Calculations on In_Ge (site 1 of 2) in 4H-Ge (space group P6₃/mmc, hexagonal) (12.5% In-doped) with PBE (remark: doubtful) yield a total spin moment per cell of 0.198 μB and a largest single-site spin moment (m_max) of 0.143 μB.
With r²SCAN+rVV10, we obtain for S_W⁰ in trigonal ordered W₀.₅Mo₀.₅SSe (space group P3m1, trigonal) (supercell size: 24 atoms) (remark: doubtful: the moment doesn't fit the electron count, so bands are partly filled on this k-mesh) a total spin moment per cell of 0.501 μB and a largest single-site spin moment (m_max) of 0.089 μB.
With LDA, we obtain for Sb_S in tetragonal RbLiS (space group P4/nmm, tetragonal) (1/8 substitution) a total spin moment per cell of 1 μB and a largest single-site spin moment (m_max) of 0.249 μB.
With PBE, we obtain for V_N⁰ (site 2 of 6) in trigonal InGa₄AlN₆ (space group P3m1, trigonal) (supercell size: 36 atoms) (remark: doubtful) a total spin moment per cell of 0.125 μB and a largest single-site spin moment (m_max) of 0.016 μB.
Calculations on Ga_Sn in trigonal ZrSnS₂Se₂ (space group P3m1, trigonal) (1/4 substitution) with PBE+D3(BJ) (remark: doubtful) yield a total spin moment per cell of 0.156 μB and a largest single-site spin moment (m_max) of 0.023 μB.
With rev-vdW-DF2, we obtain for Cd_In in trigonal ordered In₀.₂₅Ga₀.₇₅S (space group P3m1, trigonal) (1/4 substitution) (remark: doubtful) a total spin moment per cell of 0.126 μB and a largest single-site spin moment (m_max) of 0.014 μB.
Calculations on Al substituting for Si (site 2 of 2) in coesite (SiO2) (space group C2/c) (1 in 8) with PBEsol yield a total spin moment per cell of 1 μB and a largest single-site spin moment (m_max) of 0.175 μB.
With PBEsol, we obtain for Se_N in sinoite (Si₂N₂O) (1/12 substitution) a total spin moment per cell of 1 μB and a largest single-site spin moment (m_max) of 0.101 μB.
With SCAN, we obtain for F_O in hexagonal TiO₂ (space group P6₄22, hexagonal) (16.7% F-doped) a total spin moment per cell of 1 μB and a largest single-site spin moment (m_max) of 0.450 μB.
With PBE+D3(BJ), we obtain for As_Se in orthorhombic SiSeS (space group Pban, orthorhombic) (1/16 substitution) a total spin moment per cell of 1 μB and a largest single-site spin moment (m_max) of 0.262 μB.
Calculations on a neutral Zn vacancy (site 2 of 2) in MgZn2O3 (space group P31m) (36-atom cell) with PBE yield a total spin moment per cell of 0.000 μB and a largest single-site spin moment (m_max) of 0.000 μB.
Calculations on Cd_Al in rhombohedral YAlO₃ (space group R3̄c, rhombohedral) (25% Cd-doped) with mBJ yield a total spin moment per cell of 1 μB and a largest single-site spin moment (m_max) of 0.162 μB.
With PBE, we obtain for N substituting for O (4-fold site) in hexagonal La2O3 (space group P-3m1) (1 in 18) a total spin moment per cell of 1 μB and a largest single-site spin moment (m_max) of 0.577 μB.
With PBEsol, we obtain for V_Ga⁰ in rhombohedral ordered Ga₀.₅Al₁.₅O₃ (space group R3, rhombohedral) (supercell size: 40 atoms) a total spin moment per cell of 3 μB and a largest single-site spin moment (m_max) of 0.393 μB.
Calculations on Ga substituting for Zn in MgZnCl4 (space group C2/m) (25% Ga) with PBE+D3(BJ) yield a total spin moment per cell of 1 μB and a largest single-site spin moment (m_max) of 0.413 μB.
Calculations on substitutional vanadium on the Sn site in normal spinel Mg₂SnO₄ (1/4 substitution) with r2SCAN yield a total spin moment per cell of 0.923 μB and a largest single-site spin moment (m_max) of 0.860 μB.
Calculations on Al_Ge in tetragonal Ni₂GeO₄ (space group I4₁/amd, tetragonal) (1/4 substitution) with r2SCAN yield a total spin moment per cell of 15 μB and a largest single-site spin moment (m_max) of 1.622 μB.
With LDA, we obtain for Ga_Zn (site 3 of 3) in trigonal ordered Mg₀.₅Zn₀.₅O (space group P3m1, trigonal) (16.7% Ga-doped) (remark: doubtful) a total spin moment per cell of 0.205 μB and a largest single-site spin moment (m_max) of 0.052 μB.
With LDA, we obtain for N substituting for O (site 1 of 3) in B-Ta2O5 (space group C2/c) (10% N) a total spin moment per cell of 1 μB and a largest single-site spin moment (m_max) of 0.249 μB.
With r2SCAN, we obtain for N substituting for O (site 3 of 5) in NbVO5 (space group Cc) (3.33% N) a total spin moment per cell of 1 μB and a largest single-site spin moment (m_max) of 0.564 μB.
With LDA, we obtain for Cd substituting for In in InAlO3 (space group R3c) (1 in 8) (remark: doubtful: the moment doesn't fit the electron count, so bands are partly filled on this k-mesh) a total spin moment per cell of 0.836 μB and a largest single-site spin moment (m_max) of 0.068 μB.
With PBE, we obtain for Zr_Al in rhombohedral ScAlO₃ (space group R3c, rhombohedral) (12.5% Zr-doped) a total spin moment per cell of 1 μB and a largest single-site spin moment (m_max) of 0.324 μB.
Calculations on V_Ge⁰ (site 2 of 2) in alpha-Ge₃N₄ (supercell size: 28 atoms) with rSCAN yield a total spin moment per cell of 4 μB and a largest single-site spin moment (m_max) of 0.657 μB.
With RPBE, we obtain for Cuᵢ⁰ in wurtzite MgSe (supercell size: 36 atoms) (remark: doubtful: the moment doesn't fit the electron count, so bands are partly filled on this k-mesh) a total spin moment per cell of 0.751 μB and a largest single-site spin moment (m_max) of 0.095 μB.
With PBEsol, we obtain for V_In⁰ (site 1 of 6) in trigonal ordered In₀.₇₅Ga₀.₂₅N (space group P3m1, trigonal) (supercell size: 48 atoms) a total spin moment per cell of 2.998 μB and a largest single-site spin moment (m_max) of 0.482 μB.
Calculations on W_Se⁰ (site 1 of 3) in trigonal ordered WS₀.₅Se₁.₅ (space group P3m1, trigonal) (supercell size: 24 atoms) with PBE (remark: doubtful: the moment doesn't fit the electron count, so bands are partly filled on this k-mesh) yield a total spin moment per cell of 1.898 μB and a largest single-site spin moment (m_max) of 1.480 μB.
With PBEsol, we obtain for a neutral Ge vacancy (site 1 of 2) in MgZnGe2O6 (space group R3) (40-atom cell) a total spin moment per cell of 4.001 μB and a largest single-site spin moment (m_max) of 0.442 μB.
With PBEsol+D3(BJ), we obtain for Mg_Li in cubic ordered Na₀.₇₅Li₀.₂₅I (space group P4̄3m, cubic) (1/4 substitution) (remark: doubtful: the moment doesn't fit the electron count, so bands are partly filled on this k-mesh) a total spin moment per cell of 0.750 μB and a largest single-site spin moment (m_max) of 0.332 μB.
With LDA, we obtain for a neutral S vacancy (site 2 of 3) in TiSnS3Se (space group P3m1) (under +1.6% of biaxial strain in the (0001) plane, 24-atom cell) (remark: doubtful: the moment doesn't fit the electron count, so bands are partly filled on this k-mesh) a total spin moment per cell of 1 μB and a largest single-site spin moment (m_max) of 0.351 μB.
With PBEsol, we obtain for a neutral Li vacancy (site 2 of 2) in Li2TaNbO6 (space group R3) (40-atom cell) a total spin moment per cell of 1 μB and a largest single-site spin moment (m_max) of 0.116 μB.
With PBEsol, we obtain for Liᵢ⁰ in weberite-type Na₂NiAlF₇ (supercell size: 44 atoms) a total spin moment per cell of 7 μB and a largest single-site spin moment (m_max) of 1.506 μB.
With PBE+D3, we obtain for P_Se (next to 1 Bi and 2 Sb) in orthorhombic BiSbSe₂I₂ (space group Pmn2₁, orthorhombic) (1/8 substitution) (remark: doubtful: the moment doesn't fit the electron count, so bands are partly filled on this k-mesh) a total spin moment per cell of 0.733 μB and a largest single-site spin moment (m_max) of 0.167 μB.